crystal, case, theory, remark, "energy of solution at the energetically preferred site (w.r.t. the free gas, negative means bound, median of 5 model cells) [eV]"
amorphous MgSiO3, one He atom, rev-vdW-DF2 on r2SCAN+rVV10 geometries, not checked against measurements; a learned potential made the glass, 0.04